DFT results

crystal; space group; functional; theoretical least direct gap [eV]; theoretical band gap with spin-orbit coupling [eV]; theoretical least direct gap with spin-orbit coupling [eV]
KIO2F2; Pca21; DFT-HSE06; 5.72; 5.46; 5.49